Relaxed structures from a DFT study of the etch step (*N)2(*NH)Si(OH) + HF(g) + NH3(g) → (*N)2SiF(OH)···*NH2 + NH3(g) (HF adding across the Si-N back bond (to *NH), with NH3 as the proton's relay) on β-Si3N4(0001) with 6.0 OH and 6.0 NH per nm²

They can include metastable forms, forms that only their symmetry keeps from distorting, and reference structures, such as a clean host or a free molecule. Many lattices were held, and may come from another functional. Learned potentials proposed many of the starting structures, and made any amorphous part.

A slab (1 F, 40 H, 61 N, 9 O and 45 Si atoms), relaxed in r2SCAN+rVV10 with the first 60 atoms held:
156
Lattice="13.1581 0 0 -6.5791 11.3953 0 0 0 25" pbc="T T F"
H 10.907 0.976 6
H 6.859 1.361 6
H 1.971 1.461 6
H 4.328 4.775 6
H 0.28 5.159 6
H 8.55 5.26 6
H -2.251 8.573 6
H 6.859 8.958 6
H 1.971 9.058 6
H 4.546 1.866 6.36
H -0.657 2.727 6.36
H 9.269 3.005 6.359
H -2.033 5.664 6.36
H 5.922 6.525 6.36
H 2.689 6.803 6.359
H 4.546 9.463 6.36
H -0.657 10.323 6.36
H -3.89 10.602 6.359
N 8.772 0 7.197
Si 10.487 0.212 7.197
Si 7.731 1.379 7.197
Si 1.52 2.207 7.197
N -0.203 2.392 7.197
N 4.609 2.426 7.197
N 8.752 2.779 7.197
N 2.193 3.798 7.197
Si 3.908 4.011 7.197
Si 1.152 5.177 7.197
Si 8.099 6.006 7.197
N -1.97 6.225 7.197
N 6.376 6.191 7.197
N 2.173 6.577 7.197
N -4.386 7.597 7.197
Si -2.672 7.809 7.197
Si 7.731 8.975 7.197
Si 1.52 9.804 7.197
N -0.203 9.989 7.197
N 4.609 10.023 7.197
N -4.406 10.375 7.197
N 4.386 0 8.649
N 10.985 1.02 8.649
N 1.97 1.372 8.649
N 6.783 1.406 8.649
Si 5.059 1.591 8.649
Si -1.152 2.42 8.649
Si 9.251 3.586 8.649
N -2.193 3.799 8.649
N 4.406 4.818 8.649
N 0.203 5.205 8.649
N 8.549 5.171 8.649
Si -1.52 5.389 8.649
Si 5.427 6.218 8.649
Si 2.672 7.384 8.649
N 4.386 7.597 8.649
N -2.173 8.617 8.649
N 1.97 8.969 8.649
N 6.782 9.003 8.649
Si 5.059 9.188 8.649
Si -1.152 10.017 8.649
Si -3.908 11.183 8.649
Si 10.494 0.195 10.096
Si 7.743 1.385 10.101
Si 1.501 2.207 10.095
N -0.223 2.397 10.099
N 4.614 2.416 10.097
N 8.762 2.792 10.103
N 2.184 3.795 10.119
Si 3.904 4.002 10.094
Si 1.157 5.19 10.097
Si 8.088 6.01 10.098
N -1.965 6.208 10.1
N 6.36 6.19 10.099
N 2.181 6.59 10.098
N -4.385 7.601 10.118
Si -2.665 7.797 10.098
Si 7.74 8.99 10.1
Si 1.506 9.805 10.096
N -0.218 9.993 10.096
N 4.618 10.004 10.101
N -4.389 10.388 10.1
N 2.197 11.392 10.112
N 10.997 0.992 11.546
N 1.939 1.368 11.546
N 4.366 4.826 11.536
N 8.55 5.191 11.545
N -2.156 8.593 11.549
N 1.939 8.969 11.548
N 6.806 1.405 11.55
Si 5.09 1.596 11.557
Si -1.171 2.404 11.559
Si 9.233 3.607 11.571
N 0.215 5.23 11.551
Si -1.51 5.384 11.564
Si 5.415 6.2 11.563
Si 2.671 7.404 11.557
N 6.804 9.036 11.554
Si 5.083 9.183 11.566
Si -1.159 10.008 11.559
Si -3.902 11.199 11.561
N 4.394 0.005 11.653
N 10.959 3.795 11.668
N 4.388 7.599 11.657
N 4.58 2.487 12.917
N 6.432 6.188 12.929
Si 10.466 0.221 13.01
Si 7.716 1.361 13.034
Si 1.538 2.219 12.995
N -0.167 2.421 12.962
N 8.732 2.743 12.979
Si 3.892 4.033 12.999
Si 1.149 5.162 13.01
Si 8.116 6.025 13.012
N -2.007 6.239 12.978
N 2.186 6.528 12.967
Si -2.681 7.82 13.016
Si 7.729 8.957 13.027
Si 1.538 9.819 13.01
N -0.167 10.022 12.97
N 4.569 10.041 12.97
N -4.388 10.34 12.98
N 8.774 0 13.124
N 2.182 3.798 13.15
N -4.376 7.607 13.143
H -0.471 3.145 13.615
H -2.501 5.621 13.625
H 2.955 6.458 13.634
H 4.105 9.418 13.632
H -3.592 10.203 13.607
H -0.465 10.749 13.624
H 9.495 2.673 13.654
H 4.619 1.94 13.768
H 5.98 6.534 13.768
H 1.903 0.394 14.151
H 11.848 1.411 14.205
H -0.567 5.75 14.235
H 1.861 8.031 14.22
H -1.297 9.024 14.2
H 6.022 9.58 14.232
O 10.934 1.093 14.312
O 6.745 1.249 14.328
O 2 1.358 14.324
H 8.376 4.289 14.326
O 4.325 4.878 14.333
O 0.181 5.132 14.331
O 8.649 5.22 14.331
O -2.209 8.696 14.313
O 2.054 8.98 14.315
O 6.768 8.965 14.341
H 6.411 2.036 14.836
H 5.063 4.437 14.825
H 2.848 2.202 15.678
F 5.695 3.156 15.677
H 4.444 2.935 16.075
H 2.944 3.797 16.101
N 3.329 2.875 16.303
H 3.152 2.634 17.272
